formula & space group & method & linear-response magnon bandwidth W [meV] & Weiss temperature from linear-response exchange parameters [K] & magnon velocity v$_m$ calculated by the linear-response method [km/s] \\
\hline
hexagonal Ba1 Fe2 O4 & P6$_3$22, #182 & r2SCAN linear response & 192 & -1541 & 60.1 \\